| formula | space group | system | theory | remark | result |
|---|---|---|---|---|---|
| beta-trisilicon tetranitride | - | Sb dopant on a Si site, overall spin moment 0 μB when the defect charge is -1, 1 μB when it is -2 | r2SCAN | it has rearranged away from the named sites; such values missed their lab check | emission FWHM at 0 K for hole capture in charge state -2 0.55 eV |
| wurtzite GaN | P63mc | N on Ga's site, net spin 1 μB at charge -1 and 2 μB at charge -2 | HSE06 | the spin is unsure; such values missed their lab check | emission FWHM at 0 K for hole capture in charge state -2 0.46 eV |
| monoclinic hafnium dioxide | - | N dopant on an O site, 3-fold Hf-coordinated O site, mean distance 2.08 Å, total magnetic moment 1 μB for q = 0 and 0 μB for q = -1, metastable configuration for q = -1 | HISS | one charge is never the lowest (negative U); such values missed their lab check | emission linewidth at 0 K for electron capture by the 0 charge state 0.54 eV |
| elemental silicon | - | Au-C pair (Au_Si–C_Si), overall spin moment 0 μB when the defect charge is +1, 1 μB when it is 0 | DD-r2SCAN | such values missed their lab check | emission linewidth at 0 K for electron capture by the +1 charge state 0.11 eV; emission FWHM at 0 K for hole capture in charge state 0 0.10 eV |
| beta-gallia | No. 12 | As dopant on an O site, O site type: 4 × Ga at mean 2.01 Å, spin polarization 0 μB at q = +5 and 1 μB at q = +4 | HISS | it has rearranged away from the named sites; the same atoms are lower as another defect; one charge is never the lowest (negative U); an unsure charge correction; the host also self-traps holes; such values missed their lab check | emission FWHM at 0 K for hole capture in charge state +4 0.58 eV |
| 4H-SiC | P63mc | Cu on Si's site, on the hexagonal site of Si, net spin 2 μB at charge +1 and 3 μB at charge 0 | HISS | the spin is unsure; such values missed their lab check | emission linewidth at 0 K for electron capture by the +1 charge state 0.32 eV |
| alpha-Al2O3 | R-3c | interstitial Co, net spin 3 μB at charge +2 and 2 μB at charge +1 | HISS | such values missed their lab check | emission linewidth at 0 K for electron capture by the +2 charge state 0.79 eV; emission FWHM at 0 K for hole capture in charge state +1 0.80 eV |
| monoclinic zirconium oxide | - | Cr dopant on a Zr site, overall spin moment 2 μB when the defect charge is 0, 3 μB when it is -1 | r2SCAN | such values missed their lab check | emission linewidth at 0 K for electron capture by the 0 charge state 0.60 eV |
| alpha-quartz SiO2 | P3221 | interstitial Ag, net spin 1 μB at charge 0 and 0 μB at charge -1, in a metastable form at charge -1 | HISS | one charge is never the lowest (negative U); such values missed their lab check | emission FWHM at 0 K for hole capture in charge state -1 0.65 eV |